Calculated properties

formula  symmetry  system  theory  calculated band-gap energy [eV]
Fe$_2$Co$_2$Pd  I4mm  biaxially strained by +2.25% in the (100) plane  LDA  0.00
ordered In₀.₅Ga₀.₅AlSe₃  R3, #146  strained +3.38% in shear between [0001] and [11̄00]  HSE06@PBE  0.98